TaWZr₂C₄ (R3̄m) / LDA / electronic density of states near the Fermi level (within about 0.2 eV) 0.304 states/eV per atom
Ta₃Ti₃Ir₂ (R32) / OFR2 (remark: doubtful: it includes the strain energy of another functional's geometry) / formation enthalpy -0.56 eV/atom
Y₂ZnHfO₆ (C2/m) / LDA (remark: doubtful: it includes the strain energy of another functional's geometry) / formation enthalpy -3.37 eV/atom
TaIrCo4 (F-43m) / MACE-MPA-0 (machine-learned potential) / volume 12.5 A^3/atom